DFT results

Ta2C (space group P-3m1), vacancy-assisted Pd migration, replacing tantalum, with a tantalum-site vacancy as its partner; r2SCAN; Pd magnetic moment in the lowest-energy configuration: 0 Bohr magnetons; defect relaxation volume in the ground state: -3.7 Å^3; shortest Pd-C distance in the lowest-energy state: 2.28 angstrom; shortest Pd-Ta distance in the lowest-energy state: 2.96 angstrom